Ru3Ge [P63/mmc], (21-30) surface by r²SCAN -> surface energy 1.75 J/m²
RuBi<sub>12</sub>O<sub>20</sub> [R3], gap: HSE06, wavelength: 589, thickness: 500 by r²SCAN with independent particles and HSE06's gap, where absorption reaches 1 per μm -> photon energy at which absorption reaches 1 per μm 2.37 eV
HoScB4 [P6/mmm], (10-12) surface by r²SCAN -> work function 3.49 eV
TcNbTi<sub>10</sub>Pb<sub>12</sub>O<sub>36</sub> [Fmm2] by r²SCAN -> density 7.70 g/cm³, energy above competing phases 29 meV/atom, cohesive energy 5.68 eV/atom
monoclinic LaTaO4 [P21/c], O vacancy by the study of a defect in DD-RSH-CAM (with r²SCAN's lattice and size correction) -> defect's donor level by DD-RSH-CAM, below the conduction-band bottom 1.26 eV, defect's deepest level by DD-RSH-CAM, from the nearer band edge 1.52 eV
wurtz-stannite CdAg<sub>2</sub>GeS<sub>4</sub>, (230) slab by r²SCAN (remark: perhaps lowered by a distortion) -> surface energy 0.30 J/m²
La2Au [Pnma], (210) surface by GGA-PBEsol -> surface energy 0.91 J/m²
Ta<sub>3</sub>BiO<sub>9</sub> [P-3m1] by r²SCAN -> density 8.09 g/cm³, energy above competing phases 79 meV/atom, cohesive energy 6.69 eV/atom
Heusler Co2NbAl [Fm-3m] by r²SCAN -> formation energy -0.46 eV per atom
Au<sub>2</sub>Ca<sub>6</sub>Si<sub>9</sub> [Fmm2] by r²SCAN -> density 3.94 g/cm³, energy above competing phases 35 meV/atom, states at Fermi level 0.31 per eV per atom
Cu<sub>24</sub>PtZr<sub>6</sub>Li<sub>5</sub> [P-4m2], (102) slab by GGA-PBEsol -> surface energy 1.78 J/m²
MoTi<sub>7</sub>N<sub>8</sub> [P-43m], neutral nitrogen vacancy (V<sub>N</sub>) by r²SCAN -> change of the net moment by a vacancy 0.00 μB